At the r²SCAN shifted to the HSE06 gap level, SmYbS3 in Cmcm shows a long-wavelength index of refraction of 2.88, an optical dielectric constant of 8.30, a real part of the complex refractive index at 589 nm of 2.24, a static electronic birefringence of 0.135, an optical birefringence at 589 nm of 1.167 and a direct optical absorption onset E_onset at 1 μm⁻¹ of 1.76 eV.
According to r²SCAN+rVV10, tetragonal BiIn₂Zn in P4/mmm has a Drude plasma energy ħΩ_p of 8.69 eV, a r.m.s. Fermi speed of 14.3 ×10⁵ m/s, an electrical resistivity times electron MFP of 9.82 ×10⁻¹⁶ Ω m², a ħω_p,min of 7.33 eV, a ħω_p (max) of 9.29 eV and a resistivity × MFP along the best axis of 8.61 ×10⁻¹⁶ Ω m².